Simulation summary

Pca2_1 HfO2:(Y,Ge) with 12.5% Y and 6.25% Ge on the cation sublattice and 3.12% charge-compensating V_O on the O sublattice, stress-free, one quasi-random Hf26Y4Ge2O62 cell, single domain, axis 1 the long one and 3 along the polarization as counted from fluorite | r2SCAN+rVV10 (remark: not checked against measurements; functionals disagree widely) | d33: -2.2 pm/V | piezoelectric strain coefficient d33,f of a laterally clamped film, along c: -2.97 pm/V
wurtzite ZnO with Sn on 2.08% of the cation sites and compensating vacancies on 2.08% of the cation sites, stress-free, one quasi-random Zn46SnO48 cell, single domain | DFT (PBEsol) (remark: the same calculation in r2SCAN+rVV10 missed its lab check; the gap is narrow, which makes responses unsure) | d33: 13.8 pm/V | d31: -6.2 pm/V | d15: -13.1 pm/V | piezoelectric strain coefficient d33,f of a laterally clamped film, along c: 7.27 pm/V